Simulation summary

According to harmonic transition-state theory on rev-vdW-DF2, acac_ad + NH3_ad → Hacac_ad + NH2_ad on the (10-11) surface of Ru (Hacac: acetylacetone (enol), acac: acetylacetonate) (remark: this method missed its lab check on barriers) has a lg(kf/s⁻¹) at 200 °C, site-normalised, unit coverages of -0.1, a lg(kf/s⁻¹) at 300 °C, site-normalised, unit coverages of 2.0, a lg(kf/s⁻¹) at 400 °C, site-normalised, unit coverages of 3.6 and a 300 °C reverse rate constant per site at unit coverages, log10(k/s⁻¹) of 6.6.

At the harmonic transition-state theory on r2SCAN+rVV10//rev-vdW-DF2 level, H2_ad → 2 H_ad on Mo(321) with a preadsorbed Si layer of 16.2 atoms nm⁻² (1.11 nm² cell) (remark: the same calculation in rev-vdW-DF2 missed its lab check on clean surfaces' barriers) shows a log10 kf(200 °C) in s⁻¹ of 4.1, a log10 kf(300 °C) in s⁻¹ of 5.0, a log10 kf(400 °C) in s⁻¹ of 5.7, a 300 °C reverse rate constant per site at unit coverages, log10(k/s⁻¹) of 3.6 and a log10 of the reaction probability per incident gas molecule at 300 °C of -6.6.

At the harmonic transition-state theory on RPBE//rev-vdW-DF2 level, BHN(C(CH3)(NCH3))(CH3)* → Me-amd* + BH* on the Ir(111) surface (Me-amd: N,N'-dimethylacetamidinate) shows a log10 kf(200 °C) in s⁻¹ of 11.1, a log10 kf(300 °C) in s⁻¹ of 11.7, a log10 kf(400 °C) in s⁻¹ of 12.2 and a 300 °C reverse rate constant per site at unit coverages, log10(k/s⁻¹) of 7.5.

According to harmonic transition-state theory on optB88-vdW//rev-vdW-DF2, the reaction MoCp2* + H* → Mo(Cp)* + CpH* on Si-terminated tetragonal MoSi2(112) (remark: the same calculation in rev-vdW-DF2 missed its lab check on barriers; the surface itself rearranges; the saddle is only one stage's, and another may be higher; DFT didn't follow the whole path) has a lg(kf/s⁻¹) at 200 °C, site-normalised, unit coverages of -0.8, a lg(kf/s⁻¹) at 300 °C, site-normalised, unit coverages of 1.5, a lg(kf/s⁻¹) at 400 °C, site-normalised, unit coverages of 3.2 and a 300 °C reverse rate constant per site at unit coverages, log10(k/s⁻¹) of -14.3.

According to harmonic transition-state theory on optB88-vdW//rev-vdW-DF2, the reaction Al(N(CH3)2)3I* → Al(N(CH3)2)2I* + N(CH3)2* on Al-terminated γ-TiAl(110) (remark: the same calculation in rev-vdW-DF2 missed its lab check on barriers) has a log10 kf(200 °C) in s⁻¹ of 7.1, a log10 kf(300 °C) in s⁻¹ of 8.1, a log10 kf(400 °C) in s⁻¹ of 8.9 and a 300 °C reverse rate constant per site at unit coverages, log10(k/s⁻¹) of 2.4.

According to harmonic transition-state theory on r2SCAN+rVV10//rev-vdW-DF2, the splitting of surface-bound SiCl2N(C(CH3)(NCH3))(CH3) into surface-bound SiClN(C(CH3)(NCH3))(CH3) and one Cl adatom on the NiSi2(111) slab terminated by silicon (remark: the same calculation in rev-vdW-DF2 missed its lab check on barriers) has a log10 kf(200 °C) in s⁻¹ of 8.8, a log10 kf(300 °C) in s⁻¹ of 9.5, a log10 kf(400 °C) in s⁻¹ of 9.9 and a 300 °C reverse rate constant per site at unit coverages, log10(k/s⁻¹) of 6.3.

At the harmonic transition-state theory on optB88-vdW//rev-vdW-DF2 level, the reaction H2O* → OH* + H* on Ni(111) (remark: the same calculation in rev-vdW-DF2 missed its lab check on barriers) shows a log10 kf(200 °C) in s⁻¹ of 4.0, a log10 kf(300 °C) in s⁻¹ of 5.4, a log10 kf(400 °C) in s⁻¹ of 6.4, a 300 °C reverse rate constant per site at unit coverages, log10(k/s⁻¹) of 2.3 and a log10 of the reaction probability per incident gas molecule at 300 °C of -5.7.

According to harmonic transition-state theory on RPBE//rev-vdW-DF2, the reaction NiCp2* → Ni(Cp)* + (Cp)* on Ni-terminated δ-Ni2Si(100) (axes b < a < c) (remark: DFT didn't follow the whole path; the saddle is mainly another motion than the bond's breaking) has a log10 kf(200 °C) in s⁻¹ of 2.0, a log10 kf(300 °C) in s⁻¹ of 3.9, a log10 kf(400 °C) in s⁻¹ of 5.2, a 300 °C reverse rate constant per site at unit coverages, log10(k/s⁻¹) of -10.4 and a log10 of the reaction probability per incident gas molecule at 300 °C of -10.8.

According to harmonic transition-state theory on RPBE//rev-vdW-DF2, AlHF2_ads → AlHF_ads + F_ads on aluminum-terminated Al3Ta(110) has a log10 kf(200 °C) in s⁻¹ of 6.1, a log10 kf(300 °C) in s⁻¹ of 7.3, a log10 kf(400 °C) in s⁻¹ of 8.2, a 300 °C reverse rate constant per site at unit coverages, log10(k/s⁻¹) of 12.9 and a log10 of the reaction probability per incident gas molecule at 300 °C of 0.0.

According to harmonic transition-state theory on rev-vdW-DF2, the reaction AlH(CH3)2Cl* + CoCl* → AlH(CH3)Cl* + Co(CH3)Cl* on the Al/Co-terminated CoAl(110) surface (remark: this method missed its lab check on barriers; the program warned about an electronic state; a lower minimum lies just before the saddle; only an estimate, as no saddle converged; further bonds break past the saddle) has a lg(kf/s⁻¹) at 200 °C, site-normalised, unit coverages of 4.7, a lg(kf/s⁻¹) at 300 °C, site-normalised, unit coverages of 5.8 and a lg(kf/s⁻¹) at 400 °C, site-normalised, unit coverages of 6.7.

At the harmonic transition-state theory on r2SCAN+rVV10//rev-vdW-DF2 level, the decomposition of adsorbed SiI2N(C(CH3)(NCH(CH3)2))(CH(CH3)2) to adsorbed SiIN(C(CH3)(NCH(CH3)2))(CH(CH3)2) and an adsorbed iodine atom on the silicon-terminated (111) surface of CoSi2 (remark: the same calculation in rev-vdW-DF2 missed its lab check on barriers) shows a log10 kf(200 °C) in s⁻¹ of 12.0, a log10 kf(300 °C) in s⁻¹ of 12.2, a log10 kf(400 °C) in s⁻¹ of 12.3 and a 300 °C reverse rate constant per site at unit coverages, log10(k/s⁻¹) of 4.6.

At the harmonic transition-state theory on r2SCAN+rVV10//rev-vdW-DF2 level, the H2O2* → 2 OH* step on Rh(111) bearing an adlayer of 6.0 CH3C/nm² (1.01 nm² cell) (remark: the same calculation in rev-vdW-DF2 missed its lab check on clean surfaces' barriers; the slab's lower magnetic state isn't used) shows a log10 kf(200 °C) in s⁻¹ of 11.2, a log10 kf(300 °C) in s⁻¹ of 11.5, a log10 kf(400 °C) in s⁻¹ of 11.7 and a 300 °C reverse rate constant per site at unit coverages, log10(k/s⁻¹) of -11.1.

According to harmonic transition-state theory on optB88-vdW//rev-vdW-DF2, the reaction Al(C2H5)3* + IrCl(CO)3* → Al(C2H5)3Cl* + Ir(CO)3* on the Al/Ir-terminated IrAl(110) surface (remark: the same calculation in rev-vdW-DF2 missed its lab check on barriers; a bond is so stretched that an adsorbate may be little more than its pieces; the barrier may be far too high, as the path may not begin at the reactant's lowest pose; no saddle was found on the path) has a lg(kf/s⁻¹) at 200 °C, site-normalised, unit coverages of 6.6, a lg(kf/s⁻¹) at 300 °C, site-normalised, unit coverages of 7.7, a lg(kf/s⁻¹) at 400 °C, site-normalised, unit coverages of 8.5 and a 300 °C reverse rate constant per site at unit coverages, log10(k/s⁻¹) of 5.8.

At the harmonic transition-state theory on r2SCAN+rVV10//rev-vdW-DF2 level, the reaction Al(CH3)(Cp)* → Al(Cp)* + CH3* on Al-terminated θ-CuAl2(001) (remark: the same calculation in rev-vdW-DF2 missed its lab check on barriers; a bond is so stretched that an adsorbate may be little more than its pieces; the barrier may be far too high, as the path may not begin at the reactant's lowest pose; the path may not begin at the reactant's pose) shows a log10 kf(200 °C) in s⁻¹ of 8.2, a log10 kf(300 °C) in s⁻¹ of 9.2 and a log10 kf(400 °C) in s⁻¹ of 9.9.

At the harmonic transition-state theory on r2SCAN+rVV10//rev-vdW-DF2 level, the reaction Ni(CO)4* → Ni(CO)3* + CO* on Al/Ni-terminated NiAl(110) precovered with 4.3 C2H5 per nm² (0.94 nm² cell) (remark: the same calculation in rev-vdW-DF2 missed its lab check on clean surfaces' barriers; the layer rearranges into a higher form than its reference, and a lower one may exist; may be too fast, as any rise to the separated fragments isn't counted) shows a log10 kf(200 °C) in s⁻¹ of 7.3, a log10 kf(300 °C) in s⁻¹ of 7.8, a log10 kf(400 °C) in s⁻¹ of 8.2 and a log10(reaction probability per collision from the gas) at 300 °C, site blocking by the layer ignored of -3.6.

According to harmonic transition-state theory on r2SCAN+rVV10//rev-vdW-DF2, MoO2(NH2)Cl2_ads → MoO2Cl2_ads + NH2_ads on Mo2N(001) (β phase, Mo/N surface termination) (remark: the same calculation in rev-vdW-DF2 missed its lab check on barriers) has a log10 kf(200 °C) in s⁻¹ of 7.5, a log10 kf(300 °C) in s⁻¹ of 8.4, a log10 kf(400 °C) in s⁻¹ of 9.1 and a 300 °C reverse rate constant per site at unit coverages, log10(k/s⁻¹) of 2.5.

According to harmonic transition-state theory on r2SCAN+rVV10//rev-vdW-DF2, the surface step TiBr4* + AlCl3* → AlBrCl3* + TiBr3* on the aluminum-terminated (110) face of Al3Ti (remark: the same calculation in rev-vdW-DF2 missed its lab check on barriers; may include the slab's own magnetism; the program warned about an electronic state; close to its periodic image, so may depend on the cell's size) has a lg(kf/s⁻¹) at 200 °C, site-normalised, unit coverages of 1.6, a lg(kf/s⁻¹) at 300 °C, site-normalised, unit coverages of 3.5, a lg(kf/s⁻¹) at 400 °C, site-normalised, unit coverages of 5.0 and a 300 °C reverse rate constant per site at unit coverages, log10(k/s⁻¹) of 11.1.

According to harmonic transition-state theory on optB88-vdW//rev-vdW-DF2, surface decomposition of SiICH3* to SiCH3* + I* on the Si termination of NbSi2(10-12) (remark: the same calculation in rev-vdW-DF2 missed its lab check on barriers) has a log10 kf(200 °C) in s⁻¹ of 12.6, a log10 kf(300 °C) in s⁻¹ of 12.6, a log10 kf(400 °C) in s⁻¹ of 12.7 and a 300 °C reverse rate constant per site at unit coverages, log10(k/s⁻¹) of 4.6.

According to harmonic transition-state theory on optB88-vdW//rev-vdW-DF2, CH3CH(ads) → CH3(ads) + CH(ads) on NiSi(010) (Ni–Si termination, axis order b < a < c) (remark: the same calculation in rev-vdW-DF2 missed its lab check on barriers; the surface itself rearranges) has a log10 kf(200 °C) in s⁻¹ of -4.7, a log10 kf(300 °C) in s⁻¹ of -1.6, a log10 kf(400 °C) in s⁻¹ of 0.6 and a 300 °C reverse rate constant per site at unit coverages, log10(k/s⁻¹) of -3.4.

At the harmonic transition-state theory on optB88-vdW//rev-vdW-DF2 level, CH3NH2* dissociation into CH3* and NH2* on Cu(111) (remark: the same calculation in rev-vdW-DF2 missed its lab check on barriers) shows a log10 kf(200 °C) in s⁻¹ of -9.3, a log10 kf(300 °C) in s⁻¹ of -5.3, a log10 kf(400 °C) in s⁻¹ of -2.5, a 300 °C reverse rate constant per site at unit coverages, log10(k/s⁻¹) of 0.3 and a log10 of the reaction probability per incident gas molecule at 300 °C of -14.7.

According to harmonic transition-state theory on optB88-vdW//rev-vdW-DF2, the reaction CH3CH2CH2CH3* → CH3CH2CH2CH2* + H* on Si-terminated ZrSi2(021) (axes c < a < b) (remark: the same calculation in rev-vdW-DF2 missed its lab check on barriers; the barrier may be too low, as DFT didn't follow the whole path) has a log10 kf(200 °C) in s⁻¹ of -1.5, a log10 kf(300 °C) in s⁻¹ of 0.7, a log10 kf(400 °C) in s⁻¹ of 2.3, a 300 °C reverse rate constant per site at unit coverages, log10(k/s⁻¹) of -4.4 and a log10 of the reaction probability per incident gas molecule at 300 °C of -10.9.

According to harmonic transition-state theory on optB88-vdW//rev-vdW-DF2, the reaction of adsorbed NH with adsorbed O to give adsorbed OH and adsorbed N on Si-terminated PtSi(011) (lattice constants b < a < c) (remark: the same calculation in rev-vdW-DF2 missed its lab check on barriers; the surface itself rearranges; the barrier may be too low, as DFT didn't follow the whole path) has a lg(kf/s⁻¹) at 200 °C, site-normalised, unit coverages of 0.4, a lg(kf/s⁻¹) at 300 °C, site-normalised, unit coverages of 2.6, a lg(kf/s⁻¹) at 400 °C, site-normalised, unit coverages of 4.2 and a 300 °C reverse rate constant per site at unit coverages, log10(k/s⁻¹) of 4.3.

According to harmonic transition-state theory on rev-vdW-DF2, the reaction CH2NH2* → CHNH2* + H* on Si-terminated MnP-type RhSi(011) (axes b < a < c) (remark: this method missed its lab check on barriers) has a log10 kf(200 °C) in s⁻¹ of 6.6, a log10 kf(300 °C) in s⁻¹ of 7.9, a log10 kf(400 °C) in s⁻¹ of 8.7 and a 300 °C reverse rate constant per site at unit coverages, log10(k/s⁻¹) of 9.7.

At the harmonic transition-state theory on RPBE//rev-vdW-DF2 level, the reaction Ti(CH3CH(CH3)O)(NH2)* → Ti(CH3CH(CH3)O)(NH)* + H* on N/Ti-terminated TiN(100) (remark: the barrier may be too low, as DFT didn't follow the whole path) shows a log10 kf(200 °C) in s⁻¹ of 5.2, a log10 kf(300 °C) in s⁻¹ of 6.6, a log10 kf(400 °C) in s⁻¹ of 7.5 and a 300 °C reverse rate constant per site at unit coverages, log10(k/s⁻¹) of 11.0.